Simulation summary

Within ωB97X-D3(BJ), the gas-phase oxidative addition Rh(EtCp) + H2O → RhH(EtCp)(OH) is found to have a O-H distance (broken bond, in the product) of 2.43 Å, a O-H Mayer bond order (broken bond, in the product) of 0.03, a Rh-O distance (new bond in the product) of 1.91 Å, a Rh-O Mayer bond order (new bond in the product) of 0.89, a Rh-H distance (new bond in the product) of 1.57 Å and a Rh-H Mayer bond order (new bond in the product) of 0.92. Within ωB97X-D3(BJ), the transition state of the gas-phase oxidative addition Pt(acac)2 + CH3OH → PtH(CH3O)(acac)2 (singlet path; acac: acetylacetonate) is found to have a O-H distance (breaking bond) of 1.38 Å, a O-H Mayer bond order (breaking bond) of 0.34, a Pt-O distance (forming bond) of 2.02 Å, a Pt-O Mayer bond order (forming bond) of 0.62, a Pt-H distance (forming bond) of 1.60 Å and a Pt-H Mayer bond order (forming bond) of 0.64.